DFT results

| compound | space group | case | functional | remark | result |
|---|---|---|---|---|---|
| ZrPtS$_{4}$ | P2/c | - | HSE06+D3 | - | total-energy difference E − E(ordered P2/m) -13.59 meV per atom |
| Li$_{4}$HgP$_{2}$ | R$\bar{3}$m | - | MACE-MPA-0 (machine-learned potential) | - | C$_{44}$ 9.26 GPa; VRH Poisson's ratio 0.276; longitudinal sound speed in the polycrystalline material 4.120 km/s; speed of sound (shear waves, polycrystal) 2.291 km/s; elastic-constant Debye temperature T$_{D}$ 283.5 K |
| CrV$_{3}$C$_{2}$N$_{2}$ | P$\bar{6}$m2 | - | DFT-LDA | - | D(E) averaged from about 0.2 eV below to about 0.2 eV above E$_{F}$ 0.748 states/eV per atom; largest atomic spin magnetic moment 0.000 μB |
| C$_{2}$N$_{2}$S$_{3}$ | Pnma | at 8 GPa | rVV10 | - | calculated band gap 1.79 eV |
| Hf$_{8}$W | I4/mmm | - | r2SCAN meta-GGA | - | cell volume per atom 21.5 A^3/atom |
| AgLi$_{2}$PSe$_{4}$ | I$\bar{4}$2m | - | PET-MAD-S 1.6+D3(BJ) (machine-learned potential) | - | enthalpy of formation -0.66 eV/atom |
| B7N2P5 | I-4m2 | - | HSE06 hybrid DFT | - | calculated minimum direct energy gap 1.384 eV; 50th-percentile optical transition energy 7.658 eV |
| Ge$_{3}$SSe$_{2}$Te$_{3}$ | P3m1 | - | rev-vdW-DF2 | - | D(E) averaged from about 0.2 eV below to about 0.2 eV above E$_{F}$ 0.699 states/eV per atom |
| Y$_{2}$CrPt$_{3}$Si$_{4}$ | P$\bar{4}$m2 | - | SevenNet-l3i5 (machine-learned potential) | without LO-TO splitting | top zone-centre optical mode 357 cm⁻¹ |
| SnCdZnSe$_{3}$ | Imm2 | - | PBEsol+D3(BJ) | - | cell volume per atom 27.8 A^3/atom |
| FeC$_{4}$N$_{6}$ | P4$_{2}$/mnm | - | r2SCAN meta-GGA | - | cell volume per atom 13.6 A^3/atom |
| Sc$_{2}$SnS$_{4}$ | Cmcm | - | DFT (PBEsol) | - | electron effective mass 0.54 m₀ |
| C10H6O6 | C2/c | at 1.5 GPa | HSE06+D3(BJ) | without LO-TO splitting | top zone-centre optical mode 3334 cm⁻¹ |
| tetragonal FeIrPt₆ | I4/mmm, #139 | - | PBEsol+DMFT | - | max. long-lived d moment (PM state) 2.882 μB; maximum short-time (τ = 0) d-shell moment 3.042 μB |
| Zn₂PbSrO₂S₂ | P3m1, trigonal | +2.4% uniaxial strain along [11-20] | rev-vdW-DF2 | - | strong-absorption onset (α = 10 μm⁻¹) 2.966 eV; reflectivity at 589 nm 23.65 %; index of refraction at 589 nm 2.893; optical extinction coefficient at a wavelength of 589 nm 0.006; index of refraction at 193 nm 2.095; optical extinction coefficient at a wavelength of 193 nm 1.778 |
| Li$_{2}$AlBSe$_{4}$ | I$\bar{4}$ | - | r2SCAN meta-GGA | - | enthalpy of formation -0.94 eV/atom |